Calculated properties

formula  case  method  remark  average initial-state Ru 3d BE shift due to the defect for the 4 atoms in the lower-valued of 2 groups 2.6 Å from its center [eV]  initial-state ΔBE(Ru 3d) due to the defect (avg. of 2 atoms, higher ΔBE of 2 site types 2.6 Å from defect center) [eV]  defect-induced Ru 3d BE shift without final-state effects (one atom 2.7 Å from the defect center, lower signed value of the 2 site types there) [eV]  initial-state ΔBE(Ru 3d) due to the defect (avg. of 4 atoms, higher ΔBE of 2 site types 2.7 Å from defect center) [eV]  defect-induced initial-state ΔE_B(Ru 3d) for one atom at a distance of 2.8 Å from the defect center [eV]  defect-induced initial-state ΔE_B(Ru 3d) for one atom at a distance of 3.7 Å from the defect center [eV]
metal-insulator-metal stack (amorphous SiO2, Ru(0001) electrodes, O excess of 1.1 atoms/nm²)  Ru vacancy (4.2 Å into the electrode from the electrode's outer plane; nearest its centre are Ru at 2.6 Å, Ru at 2.6 Å and Ru at 2.6 Å) in a stack  PBEsol on r2SCAN geometries  atoms' shifts narrowly missed their lab check; one small model of the interface  -0.10  -0.06  -0.16  -0.07  -0.14  -0.01